DFT results

Task: estimate the DFT-r2SCAN result for CoFeP (No. 129).
Answer: Vzz at the Fe nucleus -4.89 ×10²¹ V/m², (Vxx − Vyy)/Vzz at the Fe site 0.00, Vzz at the Co nucleus 1.64 ×10²¹ V/m², (Vxx − Vyy)/Vzz at the Co site 0.00, Co quadrupolar coupling constant CQ (absolute value) 16.7 MHz and highest Co NQR frequency 3.57 MHz

Q: What does r2SCAN+rVV10 give for AgLa2FrS4 (No. 63)?
A: The avg. Bader vol. (Fr) is 38.9 Å^3, the avg. Bader vol. (Ag) is 20.2 Å^3, the avg. Bader vol. (La) is 21.7 Å^3 and the avg. Bader vol. (S) is 31.4 Å^3.

Q: What does DFT-r2SCAN give for PtRuSc2 (No. 123)?
A: The ε2 at 0.5 eV excluding the intraband (Drude) term is 51, the ε2 at 0.75 eV excluding the intraband (Drude) term is 59, the ε2 at 1 eV excluding the intraband (Drude) term is 46, the ε2 at 1.25 eV excluding the intraband (Drude) term is 28, the ε2 at 1.5 eV excluding the intraband (Drude) term is 22 and the ε2 at 2 eV excluding the intraband (Drude) term is 12.

Task: estimate the r2SCAN+rVV10 result for Cs2RbNbBr8 (P2/m).
Answer: hole mass 8° off the ab-plane normal 1.9 m₀ and hole eff. mass (8° from a) 9.3 m₀

Q: What does r2SCAN+U give for NpLiNaO4 (No. 74)?
A: The minimum Np–O interatomic distance is 1.88 angstrom, the minimum Li–O interatomic distance is 2.04 angstrom and the minimum Na–O interatomic distance is 2.24 angstrom.

Task: estimate the DFT-r2SCAN result for CoTmC2 (No. 38).
Answer: mean imaginary dielectric constant ε₂ due to interband transitions at wavelengths of 800 to 2500 nm 15

Task: estimate the DFT-r2SCAN result for LaScGe (I4/mmm).
Answer: average net Bader charge per La atom 1.20 e, average net Bader charge per Sc atom 0.99 e and average net Bader charge per Ge atom -2.19 e

Q: What does r2SCAN+rVV10 shifted to the HSE06 gap give for ScKGe2Cl8 (No. 2)?
A: The photon energy hν at the 1 per micron onset of direct absorption is 4.37 eV, the computed optical absorption onset relative to Eg is 0.16 eV, the photon energy hν at the 10 per micron onset of direct absorption is 4.45 eV, the α_dir(589 nm) is 0.00 per μm and the η_max of an ideal 0.5 μm thick solar cell (direct transitions only) is 0.0 %.